Simulation summary

Crystal; Space group; System; experiment; Functional; Remark; E_f [eV per atom]
InAl4As3Sb2; Cm; -; -; DFT-PBEsol; -; -0.26
SnGe3STeSe2; Pm; -; -; AM05; -; -0.26
tetragonal ordered Sr0.75Ca0.25S; P4/mmm; -; -; DFT (r2SCAN); -; -2.47
monoclinic Mg2Zn3Al2; C2/m; -; -; optB88-vdW; doubtful: it includes the strain energy of another functional's geometry; 0.00
monoclinic Hf3Zr2S9Te; Cm; 2D form, 1L; -; rev-vdW-DF2; doubtful: it includes the strain energy of another functional's geometry; -1.61
tetragonal Nb3Se2; I4/mmm; -; -; r2SCAN+D3(BJ); -; -0.72
orthorhombic CaSiO3; Cmcm; -; CaSiO3 (pseudowollastonite (α)): formation enthalpy -377.4 kcal/mol (298 K); DFT-PBEsol; -; -2.87
LaYSbBi; R3m; -; -; DFT (r2SCAN); -; -1.35
rhombohedral In2Al3P3Sb2; R3m; -; -; hybrid DFT (HSE06); doubtful: it includes the strain energy of another functional's geometry; -0.33
hexagonal V4ZnAlC2; P-6m2; -; -; DFT-PBEsol; -; -0.50
Ca3Ga2Ge4; C2/m; -; -; DFT (r2SCAN); -; -0.55
tetragonal Sr3Au2Sn; P4/mmm; -; -; hybrid DFT (HSE06); doubtful: it includes the strain energy of another functional's geometry; -0.64